Calculated properties

We ran HSEsol on ScGaN2 in P3m1, no. 156 (+1.5% (11-20) biaxial strain) and found that its theoretical minimum direct band gap is 3.301 eV.
We ran DFT (PBE) on SrPtAs in P6_3/mmc, no. 194 ([1-100] axis strained by -3.6%, remaining dimensions unchanged) and found that its DOS within ~0.2 eV of E_F is 0.578 states/eV per atom, its E_strained − E_unstrained is 16.02 meV/atom and its uniaxial stress σ (positive in tension) is -6.068 GPa.
We ran r2SCAN meta-GGA on InAlPSb in Pmm2, no. 25 and found that its DOS within ~0.2 eV of E_F is 0.343 states/eV per atom and its average band velocity magnitude at E_F is 10.01 10⁵ m/s.
When In2AlP2As in Imm2, no. 44 (cell parameters taken from In2GaP2As) is calculated with DFT (PBE), the conduction-band effective mass is 0.09 mₑ.
When Ni7Au in P4/mmm is calculated with DFT (PBE), the ΔE_f is 0.06 eV/atom.
We ran SevenNet-l3i5 (machine-learned potential) on HfTa3O8 in Immm, no. 71 (remark: without LO-TO splitting) and found that its highest phonon wavenumber at q = 0 (without LO–TO splitting) is 658 cm-1.
We ran PET-MAD-S 1.6 (machine-learned potential) on ZrN in P6_3/mmc, no. 194 and found that its elastic stiffness coefficient c44 is 140.8 GPa.
When a 2D slab of InSbTe3 is calculated with PBEsol+D3+SOC, the theoretical minimum direct band gap is 0.663 eV.